At the LAK + Boltzmann transport with a constant mean free path level, the Y-Ni-Al compound YNiAl3 (#62) (r²SCAN meta-GGA geometry, axes labelled c, a, b from longest to shortest) (remark: the same calculation in r2SCAN missed its lab check; so anisotropic that a polycrystal's value can lie far from the mean) shows an effective carrier density derived from the magnitude of the averaged Hall coefficient at 295 K of 2.01 ×10²² cm⁻³ and a 295 K Hall mobility per nm of MFP of 1.60 cm²/(V s).
According to r²SCAN + Boltzmann transport with a constant mean free path, D023 Al3Zr (r2SCAN-optimized geometry) (remark: this method missed its lab check) has an effective carrier density derived from the magnitude of the averaged Hall coefficient at 295 K of 6.22 ×10²² cm⁻³ and a 295 K Hall mobility per nm of MFP of 0.522 cm²/(V s).
According to r²SCAN+SOC + Boltzmann transport with a constant mean free path, L12 ScPt3 (#221) (r2SCAN-optimized geometry) (remark: the same calculation in r2SCAN missed its lab check) has an effective carrier density derived from the magnitude of the averaged Hall coefficient at 295 K of 2.56 ×10²² cm⁻³ and a 295 K Hall mobility per nm of MFP of 2.27 cm²/(V s).
According to r²SCAN+SOC + Boltzmann transport with a constant mean free path, the strontium niobium oxide Sr2Nb5O9 (#123) (r2SCAN-optimized geometry) (remark: the same calculation in r2SCAN missed its lab check; so anisotropic that a polycrystal's value can lie far from the mean) has an effective carrier density derived from the magnitude of the averaged Hall coefficient at 295 K of 1.92 ×10²² cm⁻³ and a 295 K Hall mobility per nm of MFP of 1.09 cm²/(V s).
At the r²SCAN + Boltzmann transport with a constant mean free path level, the nickel germanide Ni5Ge3 (#15) (r2SCAN-optimized geometry, lattice parameters a > b > c) (remark: this method missed its lab check; the bands' parts of the mean Hall coefficient nearly cancel, so unequal scattering could change even its sign) shows an effective carrier density derived from the magnitude of the averaged Hall coefficient at 295 K of 12.8 ×10²² cm⁻³ and a 295 K Hall mobility per nm of MFP of 0.352 cm²/(V s).
At the r²SCAN+SOC + Boltzmann transport with a constant mean free path level, the Mg-Ir compound Mg3Ir (#185) (r2SCAN-optimized geometry) (remark: the same calculation in r2SCAN missed its lab check; the mean Hall coefficient's sign depends on the scattering that is assumed) shows an effective carrier density derived from the magnitude of the averaged Hall coefficient at 295 K of 20.4 ×10²² cm⁻³ and a 295 K Hall mobility per nm of MFP of 0.168 cm²/(V s).
At the r²SCAN+SOC + Boltzmann transport with a constant mean free path level, ZrNiAl-type LaPtSn (r2SCAN-optimized geometry) (remark: the same calculation in r2SCAN missed its lab check; the mean Hall coefficient's sign depends on the scattering that is assumed; so anisotropic that a polycrystal's value can lie far from the mean) shows an effective carrier density derived from the magnitude of the averaged Hall coefficient at 295 K of 0.920 ×10²² cm⁻³ and a 295 K Hall mobility per nm of MFP of 1.45 cm²/(V s).
At the r²SCAN+SOC + Boltzmann transport with a constant mean free path level, the Mg-Ga compound Mg2Ga5 (#139) (r2SCAN-optimized geometry) (remark: the same calculation in r2SCAN missed its lab check) shows an effective carrier density derived from the magnitude of the averaged Hall coefficient at 295 K of 2.08 ×10²² cm⁻³ and a 295 K Hall mobility per nm of MFP of 1.52 cm²/(V s).
At the LAK + Boltzmann transport with a constant mean free path level, the niobium nickel phosphide Nb5Ni4P4 (#87) (r2SCAN-optimized geometry) (remark: the same calculation in r2SCAN missed its lab check) shows an effective carrier density derived from the magnitude of the averaged Hall coefficient at 295 K of 2.86 ×10²² cm⁻³ and a 295 K Hall mobility per nm of MFP of 0.927 cm²/(V s).
At the r²SCAN+SOC + Boltzmann transport with a constant mean free path level, the Ca-Pd-In compound CaPdIn (#62) (r²SCAN meta-GGA geometry, axes labelled c, a, b from longest to shortest) (remark: the same calculation in r2SCAN missed its lab check; so anisotropic that a polycrystal's value can lie far from the mean) shows an effective carrier density derived from the magnitude of the averaged Hall coefficient at 295 K of 3.04 ×10²² cm⁻³ and a 295 K Hall mobility per nm of MFP of 1.21 cm²/(V s).
According to LAK + Boltzmann transport with a constant mean free path, Heusler MgNi2Sn (r2SCAN-optimized geometry) (remark: the same calculation in r2SCAN missed its lab check) has an effective carrier density derived from the magnitude of the averaged Hall coefficient at 295 K of 9.33 ×10²² cm⁻³ and a 295 K Hall mobility per nm of MFP of 0.811 cm²/(V s).
At the PBEsol + Boltzmann transport with a constant mean free path level, Lu3Ni2Ge3 (Cmcm) (r2SCAN structure, axes a < b < c) (remark: the same calculation in r2SCAN missed its lab check; so anisotropic that a polycrystal's value can lie far from the mean) shows an effective carrier density derived from the magnitude of the averaged Hall coefficient at 295 K of 1.38 ×10²² cm⁻³ and a 295 K Hall mobility per nm of MFP of 1.62 cm²/(V s).